Simulation summary

| Formula | System | Theory | Remark | Energy of molecular adsorption, with negative values meaning bound [eV] |
|---|---|---|---|---|
| amorphous SiO2 film surface with an areal OH density of 4.1/nm² | MoCl5 adsorbed on a full inhibitor layer of (dimethylamino)trimethylsilane (bound by SiMe3(NMe2) + H* → SiC3H9* + C2H7N; 2.8 per nm²), less one molecule per cell,, lateral cell area: 1.45 nm² | HSE06-D3(BJ)//r2SCAN+rVV10 | not checked against measurements; one patch of a glass that a learned potential made; the slab has a lower form | -0.81 |